Calculated properties

## orthorhombic ordered AlSb0.875As0.125 [Fmm2, no. 42]
GW (G0W0 from r2SCAN) results
theoretical minimum direct band gap: 1.793 eV

## monoclinic C6H5NTe3 [P21/m, no. 11], P = 1 GPa
HSE06+D3(BJ) results
remark: doubtful
density of states N(E) averaged over approximately E_F ± 0.4 eV: 0.080 states/eV per atom